DFT results

formula & symmetry & method & heat of formation [eV/atom] \\
\hline
TlCuAlF$_{6}$ & C2, No. 5 & r2SCAN+U & -2.78 \\